Calculated properties

Task: estimate the LDA on r2SCAN+rVV10 geometries result for an antipolar Pbca ZrO2 (010) slab in vacuum (6 cation layers) (top and bottom surfaces each with 2 H2O added per 51 Å², Miller indices of the 10.1 × 5.3 × 5.1 Å cell) (remark: not checked against measurements).
Answer: energy relative to the bulk monoclinic (P21/c) phase and free H2O at 0 K 109.6 meV per cation and energy of the crystal that it was cut from relative to the bulk monoclinic (P21/c) phase 26.4 meV per cation

Task: estimate the r2SCAN on r2SCAN+rVV10 geometries result for a free-standing (-101) film of 8 cation layers cut from monoclinic (P21/c) HfO2 (with 4 H2O taken up on each face per 35 Å² cell) (remark: not checked against measurements).
Answer: energy relative to the bulk monoclinic (P21/c) phase and free H2O at 0 K -156.3 meV per cation

Q: What does r2SCAN+rVV10 give for an unsupported 8-cation-layer Hf0.5Zr0.5O2 (-111) slab cleaved from the monoclinic P21/c phase (layered Hf/Zr ordering, 4 adsorbed H2O per face, 44 Å² surface cell) (remark: not checked against measurements)?
A: The energy relative to the bulk monoclinic (P21/c) phase and free H2O at 0 K is -68.3 meV per cation.